According to r2SCAN+U, Fe2O4B warwickite (space group #14) has a principal component of the electric field gradient at the boron site of 2.78 ×10²¹ V/m², a boron electric field gradient (EFG) asymmetry parameter of 0.23, a size of the B NMR quadrupolar coupling CQ of 2.72 MHz and a maximum boron nuclear quadrupole resonance (NQR) frequency of 1.37 MHz.
According to r2SCAN+rVV10, Ge3Te4 (space group #12) has an unscreened Drude ħω_p of 3.52 eV, a lowest bare plasma energy over all polarisations of 3.34 eV, an energy of the lowest-lying plasmon of 16.72 eV, a solar absorptance of an opaque sample of 48 %, a visible light transmittance of a 10 nm film of 17 % and an energy width ΔE of the hyperbolic window of 0.00 eV.
At the HSE level, Mn2ZnO4 (space group #141) shows a max abs(m) in Mn atomic spheres of 3.33 μ_B.
According to r2SCAN+rVV10, EuGa2Te4 (space group Cccm) has a Eu 5d PDOS at EF (states/eV/Eu atom) of 0.007, a Eu 4f PDOS at EF (states/eV/Eu atom) of 1.55, a Ga 4s PDOS at EF (states/eV/Ga atom) of 0.004, a Ga 4p PDOS at EF (states/eV/Ga atom) of 0.002, a Te 5s PDOS at EF (states/eV/Te atom) of 0.00 and a Te 5p PDOS at EF (states/eV/Te atom) of 0.008.
According to r²SCAN, Pa2PbF11 (space group #72) has a number of electrons in occupied 5f states per Pa atom of 1.5, an EF-referenced center of mass of the occupied Pa 5f partial DOS of -4.25 eV, a number of electrons in occupied 2p states per F atom of 5.4 and an EF-referenced center of mass of the occupied F 2p partial DOS of -6.15 eV.
At the r²SCAN level, Na8P2S (space group #12) shows a ΔEf of -0.66 eV atom⁻¹.
According to r²SCAN, Co2MgGe (space group #225) has a R(450 nm) of 46 %, a R(550 nm) of 56 %, a R(633 nm) of 55 % and a R(650 nm) of 55 %.
According to r²SCAN, Mg3Pd2Zn4 (space group C2/m) has an unscreened Drude ħω_p of 6.21 eV, a lowest bare plasma energy over all polarisations of 4.65 eV, an energy of the lowest-lying plasmon of 12.41 eV, a plasmonic figure of merit −ε′/ε″ at 633 nm of 0.89, a solar absorptance of an opaque sample of 26 % and a visible light transmittance of a 10 nm film of 26 %.